GeBiSbSe4, 2D form by rSCAN (remark: doubtful) -> electron affinity 4.86 eV
InGaTe2, sheet by PBEsol+SOC (remark: doubtful) -> electron affinity 3.96 eV
Sb2O2ClBr, sheet, +1.2% uniaxial strain in its plane, at right angles to a shortest lattice vector by DFT (PBEsol) -> electron affinity 4.94 eV
Sb6STe8, sheet by HSE03 -> electron affinity 4.25 eV
SnPtS4, sheet, on the lattice of SnPtSe4 by WC -> electron affinity 4.89 eV
Sn2Si4As3P3, sheet by HSE06@PBE -> electron affinity 3.60 eV
GeO2, 2D form by DFT (PBEsol) -> electron affinity 5.54 eV
MoS2, 2D form by HSE06 hybrid DFT -> electron affinity 4.24 eV
SnZnSe2, 2D form by HSE06@PBE (remark: doubtful) -> electron affinity 3.85 eV
Bi2Te3, 2D form, -0.5% biaxial strain in its plane by MS2 -> electron affinity 4.32 eV
ordered W0.5Mo0.5O3, 2D form, +2.4% uniaxial strain along a shortest lattice vector, other dimensions held by r2SCAN meta-GGA (remark: doubtful) -> electron affinity 7.05 eV
ordered WS1.5Se0.5, 2D form, +2% uniaxial strain along a shortest lattice vector by vdW-DF-cx (remark: doubtful) -> electron affinity 3.71 eV
MoTe2, 2D form, +4.8% uniaxial strain along a shortest lattice vector by DFT (PBE) -> electron affinity 4.00 eV
GaTe, 2D form, +1.5% uniaxial strain along a shortest lattice vector by DFT (PBEsol) -> electron affinity 3.93 eV
InTe, 2D form by DFT (PBE) -> electron affinity 4.10 eV
Sc2Sb2SeS2Te3, sheet by DFT-LDA -> electron affinity 4.95 eV
HfS2, 2D form, +2% uniaxial strain along a shortest lattice vector, other dimensions held by RPBE -> electron affinity 4.94 eV
ordered GaSe0.5S0.5, 2D form by vdW-DF-cx (remark: doubtful) -> electron affinity 4.03 eV
MoSSe, 2D form by DFT (PBEsol) (remark: doubtful) -> electron affinity 3.63 eV
ordered WS0.5Se1.5, 2D form by DFT (PBEsol) (remark: doubtful) -> electron affinity 3.43 eV
CdBr2, 2D form, +0.75% biaxial strain in its plane by HSE06 hybrid DFT -> electron affinity 3.92 eV
SnGeSe2, sheet by rev-vdW-DF2 (remark: doubtful) -> electron affinity 3.95 eV
Zr2N2ClBr, sheet by DFT (PBE) (remark: doubtful) -> electron affinity 4.48 eV
WSeTe, 2D form, +4.5% biaxial strain in its plane by DFT (PBE) (remark: doubtful) -> electron affinity 3.87 eV